Computed values

RPBE run on La₃TiAl₂O₉ (#123) finished: density of states within about 0.4 eV of the Fermi level = 0.191 states/eV per atom, spin polarisation near the Fermi level = 34.52 %, largest spin moment on one atom = 0.394 μB